Crystal  Space group  System  Theory  Electron affinity [eV]
CaAl2Te4  I422  (100) surface, 8.0 Å film  DFT (PBEsol)  3.74
ordered Mg₀.₅Hg₀.₅S  -  film with its surfaces parallel to the (010) planes, thickness t ≈ 9 Å (ordered-cell indices)  DFT (PBEsol)  4.32
YLuO₄  -  film with its surfaces parallel to the (010) planes, around 7 Å in thickness, indices relative to the ordered structure's axes, outermost Lu exchanged for Dy  DFT (PBEsol)  2.96
Mg₃S₂Se  Immm  (010)-oriented surface, 13.2 Å thick film  r2SCAN+D4  2.61